Calculated properties

Calculations on a 6-atom Ag cluster on bare β-Mo2N(001) (lowest form found, unreacted with the surface) with RPBE (remark: the same calculation in r2SCAN+rVV10 missed its lab check; a cluster changed between flat and heaped in this method) yield a binding energy per atom relative to isolated adatoms (positive = bound) of 0.00 eV, an E_(N−1) + E1 − EN (adsorbed clusters and isolated adatom) of -0.44 eV, an E_f/atom, referenced to the bulk metal of 0.06 eV, a per-atom atomization energy of the supported cluster, to free atoms and the bare surface of 1.96 eV and a fragmentation energy into adsorbed clusters of 3 and 3 atoms of 0.59 eV. With PBEsol, we obtain for the band of the Si-H stretch of SiH bonded to three Si (2 modes per cell) at the reacting site before the step H* + H* → H2(g) (at the two atoms of one dimer (Si-H and Si-H)) on otherwise bare Si(001)-2×1 (A_cell = 2.4 nm²) a mean length of the bonds involved in the stretch of 1.506 Å. With r2SCAN+rVV10, we obtain for GaCl3 adsorbed on a full inhibitor layer of butanethiol (bound by BuSH → C4H9S* + ½ H2; 5.9 per nm²) on Mo(110) (clean surface) (slab cell with a surface area of 1.54 nm²) (remark: not checked against measurements) a non-dissociative adsorption energy (negative if bound) of -0.44 eV. With PBEsol at r2SCAN's lattice, we obtain for the complex formed by an interstitial Cu atom and N replacing O (Cu_i–N_O) in alpha-quartz SiO2 (defect charge +2, C1 point symmetry) a mean N–Si distance (defect N to 2 Si neighbours) of 1.750 Å. Calculations on the reaction Ru(C2H5)Cp(CO)* → Ru(C2H5)(CO)* + (Cp)* on Ru(10-11) with r2SCAN+rVV10//rev-vdW-DF2 (remark: the same calculation in rev-vdW-DF2 missed its lab check; a bond is so stretched that an adsorbate may be little more than its pieces; the barrier may be far too high, as the path may not begin at the reactant's lowest pose; the path may not begin at the reactant's pose) yield an energy barrier for the surface reaction from the adsorbed initial state of 0.95 eV. With ωB97M-V//r2SCAN+rVV10, we obtain for the etch step SF4(g) → F (on 1 Hf) + F (on 2 Hf) + SF2 (on 1 O) (SF4 breaking its S-F bond) on HfO2(001) (monoclinic phase, bare surface) (A = 1.06 nm² per surface cell) (remark: not checked against measurements; the surface is metastable, as it has a lower form) a reaction energy referenced to the separated reactants of -5.06 eV. Calculations on SiCl2OC(CH3)(CHC(CH3)(O)) adsorbed on Si-terminated MnP-type RhSi(011) (axes b < a < c) with rev-vdW-DF2 (remark: some starts fell apart, so it may be short-lived) yield an intramolecular O–Si bond length of the adsorbed species of 1.66 Å and a maximum Si–Cl bond distance in the adsorbate of 2.33 Å. With HSE06-D3//r2SCAN+rVV10, we obtain for C2H6 adsorbate on the (110) face of fluorinated rutile TiO2, 5.2 terminal F/nm² and 5.2 bridging F/nm² (molecular adsorption, coverage 0.87 nm⁻²) (remark: not checked against measurements; depends on the slab's thickness; the surface is metastable, as it has a lower form) an adsorption energy, defined as E(adsorbate/surface) − E(surface) − E(free adsorbate) of -0.25 eV. Calculations on B on N's site in wurtzite AlN (P63mc) (charge -2, no free-carrier scattering, 1e20 defects/cm³, averaged over directions) with PBEsol (partly with r2SCAN force constants) + T-matrix and Boltzmann transport (remark: the same calculation in r2SCAN missed its lab check on dopants that give free carriers; the defect's scattering is probably a little low; the change in the bonds probably reaches beyond the atoms calculated) yield a phonon thermal conductivity at 200 K of 239 W/(m K), a phonon thermal conductivity at 400 K of 125 W/(m K) and a phonon thermal conductivity at 600 K of 86.1 W/(m K). With PBEsol on r2SCAN+rVV10 geometries, we obtain for a shorted capacitor of wurtzite AlN (0001) between NiSi2(110) electrodes (8 cation planes thick, fluorite-type NiSi2 strained to fit the film, abrupt single-domain model) (remark: the same calculation in r2SCAN+rVV10 missed its lab check; an electrode reconstructed; includes any change in the interface's bonding) an n-type Schottky barrier for P away from the electrode relative to P toward it of -0.59 eV. Calculations on SiHI* → SiI* + H* on the Si-terminated tetragonal MoSi2(112) surface with optB88-vdW//rev-vdW-DF2 (remark: the same calculation in rev-vdW-DF2 missed its lab check; the surface itself rearranges) yield an energy barrier for the surface reaction from the adsorbed initial state of 0.61 eV. Calculations on zinc blende AlN with Sc on 50% of the cation sites (stress-free, one quasi-random Al24Sc24N48 cell) with r2SCAN+rVV10 (remark: not checked against measurements) yield a ΔE relative to wurtzite of 167.9 meV per formula unit. Calculations on a random distribution of C on the Si sublattice of TiSi2 (Fddd, no. 70) (c = 6.2/100 per lattice site, or 9% relative to Si sites only) with PBEsol yield a typical C–C nearest-neighbor distance of 3.31 Å, a typical shortest C–Ti distance for each C atom of 2.29 Å, a typical shortest C–Si distance for each C atom of 2.08 Å, a typical Ti–Ti nearest-neighbor distance of 3.01 Å, a typical shortest Ti–Si distance for each Ti atom of 2.50 Å and a typical Si–Si nearest-neighbor distance of 2.49 Å. With r2SCAN+rVV10, we obtain for the reaction Hf(MeCp)2Me(OMe) → Hf(MeCp)2(OMe)* + Me* (Hf(MeCp)2Me(OMe) = methoxo(methyl)bis(methylcyclopentadienyl)hafnium) on a-Al2O3 slab with 7.2 surface OH per nm² (slab cell with a surface area of 2.22 nm²) (remark: this method missed its lab check on barriers; includes a rearrangement of the surface; one patch of a glass that a learned potential made; the slab has a lower form) an activation barrier from the adsorbed state of 1.11 eV. With r2SCAN + Landauer transport, we obtain for the Σ3 (110)/(114)[1-10] asymmetric tilt grain boundary in rock-salt TaC (remark: this method missed its lab check on pure metals' clean boundaries; may not be converged) an area-normalized resistance of 1.63 fΩ m², a mean electron reflectivity seen from the (110) grain of 64.0 %, a mean electron reflectivity seen from the (114) grain of 62.6 % and a Landauer–Büttiker conductance per unit area of 0.3875 ×10¹⁵ S/m². Calculations on Nb replacing Mg (Nb_Mg) in rock-salt MgO (charge-neutral, N↑ − N↓ = 3) with HSE06 (partly with r2SCAN force constants) + T-matrix and Boltzmann transport (remark: the same calculation in r2SCAN missed its lab check; leaves out scattering by the defect's spin or reorientation) yield a concentration of defects at which the phonon thermal conductivity at 300 K falls by 10% of 2.6e+19 cm^-3 and a concentration of defects at which the phonon thermal conductivity at 300 K falls by 50% of 4.5e+20 cm^-3. With ωB97M-V//ωB97X-D3(BJ), we obtain for the gas-phase electron-impact dissociative ionization e + IrO2Br → IrOBr⁺ + O + 2e (remark: not checked against measurements) a thermochemical threshold at 0 K of 14.53 eV. Calculations on silicon on the hafnium site near the interface of a-HfO2 on a-InGaZnO4 (at a depth of 2.5 Å in amorphous HfO2 from interface 2, 6-fold coordinated by O) with HISS (remark: one site in one model; includes a wider rearrangement of the stack; the same calculation in HSE06 missed its lab check) yield an effective correlation energy U for defect charge q = +1 of -1.30 eV. Calculations on an O atom (bonded to 1 In, 1 Ga and 1 Zn; 3.59 Å from the defect) at interstitial H (charge -1; as a hydroxyl; nearest metals Ga at 2.4 Å, Zn at 2.5 Å, In at 3.1 Å, Ga at 3.4 Å and Zn at 3.6 Å) in amorphous InGaZnO4 with a low mass density of 5.53 g cm⁻³ with r²SCAN (remark: not checked against measurements; a learned potential made the glass; metals trap two of the electrons, and in HSE06 such forms are almost never as stable as charge +1; includes a lasting rearrangement of the glass; without the cell's charged background, about 0.2 eV higher per unit of positive charge; with the core hole its sign may differ) yield an O 1s binding energy shift without final-state effects, relative to the O average in the defect-free film of -0.21 eV and a change in the atom's initial-state O 1s binding energy on introducing the defect of 0.21 eV. Calculations on Ta(110) with one top-layer Ta atom replaced by Ge with RPBE on rescaled rev-vdW-DF2 geometries (remark: the same calculation in rev-vdW-DF2 missed its lab check on pure metals) yield a reaction energy ΔE for host + Ge(s) → Ge-substituted host + Ta(s) of -1.18 eV and a segregation energy relative to the equivalent site 4.6 Å below the surface (negative if this site is favored) of -0.90 eV. Calculations on a free-standing 0.94 nm thick (111) film of Al3Sc (Pm-3m) (4 atomic layers, 300 K, current along [1-21]) with PBEsol on rescaled r2SCAN geometries (remark: not checked against measurements) yield a conductance per unit width in the ballistic limit of 6.28 G₀/nm, an area-specific ballistic conductance G_bal/A of 0.517 ×10¹⁵ S/m², a Sharvin conductance per unit area relative to the bulk value of 0.912 and a (σ/τ)/(σ/τ)_bulk at equal constant τ of 0.435. Calculations on octylphosphonic acid adsorbed on Cu(111) (clean surface) (slab cell with a surface area of 1.48 nm²) with r2SCAN+rVV10 (remark: crowded by its periodic images) yield an adsorption-induced dipole moment per cell, positive if its positive end points away from the surface of 0.63 e Å, a work-function shift on adsorption of -0.77 eV, a ZPE correction to E_ads of -0.03 eV and an entropy of adsorption in the harmonic approximation at 250 °C and 1 bar of -232 J/(mol K). Calculations on the reaction [C2H3O2]* + MoCl5 → Cl* + [C2H3O2]MoCl4 at a full inhibitor layer of acetic acid (bound by AcOH + NH2* → C2H3O2* + NH3; 4.3 per nm²), less one molecule per cell, on amorphous Si3N4 with 4.3 NH2 and 4.3 NH per nm² (1.16 nm² cell) with r2SCAN+rVV10 (remark: one patch of a glass that a learned potential made; the slab has a lower form) yield a q_Bader of the reacting Si atom at the transition state of 3.01 e, a q_Bader of the reacting O atom at the transition state of -1.20 e, a q_Bader of the reacting Mo atom at the transition state of 2.19 e and a q_Bader of the reacting Cl atom at the transition state of -0.51 e. With r2SCAN on r2SCAN+rVV10 geometries, we obtain for a surface Ru atom (bonded to H, 6 Al and 4 Ru, and to C and Zn of the adsorbate; 0.2 Å above the adsorbate-free surface's top heavy atom; one of 2 alike) beside intact adsorbed ZnEt2 on bare RuAl(110) (coverage 1.00 per nm²) (remark: at best metastable, as a reacted form is lower) a Ru Bader charge (ground state) of -1.46 e and a QTAIM charge of Ru in the presence of the core hole, including the hole's charge of -1.33 e.